First-principles data

r²SCAN+U predicts that the (100) perovskite SmCrO3 surface (on: cation) (remark: with the H2O and NH3 split) has an adsorption energy of H2O on a metal or metalloid ion less that of NH3 of -0.52 eV.
r²SCAN+U predicts that the (100) LuVO3 perovskite surface (on: cation) (remark: with the H2O and NH3 split) has an adsorption energy of H2O on a metal or metalloid ion less that of NH3 of -0.45 eV.